With r2SCAN meta-GGA, we obtain for U₂PH₂S (space group #164) an absorptive part of the interband relative permittivity at 3 eV of 9.2 and an absorptive part of the interband relative permittivity at 5 eV of 7.3.
Calculations on VInSe₃ (space group #11) with r2SCAN meta-GGA yield a formation energy per atom of -0.80 eV atom⁻¹.
Calculations on Zn₁₂Dy (space group #139) with r2SCAN meta-GGA yield a wavelength of the reflectance dip of 660 nm and a reflectivity at the dip of 60 %.
With r2SCAN meta-GGA, we obtain for Ni₄Li₃Ge₄ (space group #217) a theoretical VBM–CBM gap of 0.00 eV.
With r2SCAN meta-GGA, we obtain for InK₃F₆ (space group #14) a first-neighbor distance r(In–F) of 2.08 angstrom and a first-neighbor distance r(K–F) of 2.55 angstrom.
Calculations on Ca8Zn2Ga (space group Cm) with r2SCAN meta-GGA yield a density of states at the Fermi energy of 0.68 per eV per atom.
Calculations on Cu₄Ir₂La₃ (space group #12) with r2SCAN meta-GGA yield a plasma frequency of 2.70 eV, a Fermi velocity v_F (rms) of 3.48 ×10⁵ m/s, a λ × ρ_0 of 24.7 ×10⁻¹⁶ Ω m², a min. plasma freq. of 2.01 eV, a maximum plasma energy ħω_p of 3.13 eV and a ρλ product along the best axis of 18.7 ×10⁻¹⁶ Ω m².
With r2SCAN meta-GGA, we obtain for HfZr2Ti (space group I-4m2) a first-neighbor distance r(Hf–Ti) of 3.12 angstrom, a first-neighbor distance r(Hf–Zr) of 3.12 angstrom and a d_NN(Zr–Zr) of 3.12 angstrom.
With r2SCAN+SOC, we obtain for CsBSe₂ (space group #15) a VB spin splitting of 0.00 meV, a valence-band spin-splitting coefficient α of 0.00 eV Å, a conduction-band spin splitting of 0.00 meV and a conduction-band spin-splitting constant α of 0.00 eV Å.
With r2SCAN meta-GGA, we obtain for Ga₂IrRhBa (space group #129) an occupation n_5p per Ba atom of 5.9, an occupied Ba 5p band centre relative to E_F of -13.03 eV, an occupation n_4d per Rh atom of 8.5, an occupied Rh 4d band centre relative to E_F of -2.16 eV, an occupation n_5d per Ir atom of 8.3 and an occupied Ir 5d band centre relative to E_F of -2.28 eV.
Calculations on Pb₂RbCsAs₂ (space group #156) with r2SCAN+rVV10 yield a valence-band separation E_v1 − E_v2 of 0.56 eV.
With r2SCAN meta-GGA, we obtain for Re₂LiRbO₈ (space group #12) a conduction-band effective mass of 5.20 m0.
Calculations on In₂Zn₃Sr₃ (space group #63) with r2SCAN meta-GGA yield an average volume per atom of 27.9 Å3/atom.
With r2SCAN meta-GGA, we obtain for Ni₈Y₃Ca (space group #160) a formation energy per atom of -0.31 eV atom⁻¹.
Calculations on SrTiIr (space group P4/nmm) with r2SCAN meta-GGA yield an average Sr Bader charge of 1.25 e, an average Ti Bader charge of 1.36 e and an average Ir Bader charge of -2.61 e.
Calculations on Np₂RbCl₈ (space group #2) with r2SCAN+rVV10 yield a theoretical energy gap for the semiconducting spin direction of 3.49 eV.
With r2SCAN+rVV10, we obtain for ZnS2O6·6H2O (space group P-1) a valence-band hole effective mass at an angle of 4° to a of 4.8 m0, an effective mass of holes at 12° to the b-axis of 9.6 m0 and a m_h at 10° to the (001) plane normal of 44 m0.
With r2SCAN+U, we obtain for LiSr3FeO6 (space group R-3c) an ab-plane hole mass of 4.3 m0 and a c-axis hole mass m_h,c of 2.0 m0.
With r2SCAN meta-GGA, we obtain for BiRh₄Sb₁₂ (space group #204) a theoretical VBM–CBM gap of 0.00 eV.
Calculations on NbTi₃ (space group #59) with r2SCAN meta-GGA yield a density of states at the Fermi energy of 1.14 per eV per atom.
Calculations on MgB (space group #166) with r2SCAN meta-GGA yield an elastic constant C11 of 289 GPa, an elastic constant C12 of 30.2 GPa, an elastic constant C13 of 13.4 GPa, an elastic constant C33 of 185 GPa, an elastic constant C44 of 24.5 GPa and an elastic constant C14 of 3.8 GPa.
With r2SCAN meta-GGA, we obtain for Fe₅Hf₂B₄ (space group #69) a saturation magnetisation μ_0M_s of 0.28 T and a degree of spin polarisation at the Fermi energy of -16 %.
With HSE06 hybrid DFT, we obtain for AmCl₃ (space group #176) a theoretical VBM–CBM gap of 2.70 eV.
With r2SCAN+rVV10, we obtain for C10H18Al2N2O12 (space group C2) a formation energy per atom of -0.93 eV atom⁻¹.